Computed values

We ran hybrid DFT (HSE06) on CaPt3Al2 (P6/mmm, #191) and found that its density of states within about 0.4 eV of the Fermi energy is 0.242 states/eV per atom. When neutral Tl on the P site (Tl_P) in Pt5TlP (P4/mmm, #123) (28-atom cell) is calculated with r²SCAN+rVV10, the density of states within about 0.4 eV of the Fermi energy is 0.331 states/eV per atom. When V2WPd12 (I4/m, #87) is calculated with DFT (r2SCAN), the density of states within about 0.4 eV of the Fermi energy is 0.844 states/eV per atom and the enthalpy of mixing ΔH_mix from the I4/m end members VPd4 and WPd4 is -0.954 meV atom⁻¹. We ran PBEsol+SOC on Au substituting for Cu in GdAgCu4 (F-43m) (1 in 16) and found that its density of states within about 0.4 eV of the Fermi energy is 0.510 states/eV per atom, its total spin magnetic moment of the cell is 28.58 Bohr magnetons, its maximum site-projected spin moment is 6.782 Bohr magnetons and its largest single-atom μ_orb (magnitude) is 0.039 Bohr magnetons.